First-principles data

Crystal; Symmetry; Case; Theory; Result
alpha-aluminum oxide; R-3c, rhombohedral; cobalt interstitial, charge +2, spin 3/2, about Ci symmetry; PBEsol on HSE06 geometries; "total aluminum spin population 0.01 electrons; total cobalt spin population 2.42 electrons; total oxygen spin population 0.57 electrons"
wurtzite aluminum nitride; -; aluminum-site yttrium adjacent to nitrogen-site carbon, charge 0, spin 1/2, about C3v symmetry; HSE06; "total aluminum spin population 0.04 electrons; total carbon spin population 0.70 electrons; total nitrogen spin population 0.16 electrons; total yttrium spin population 0.10 electrons"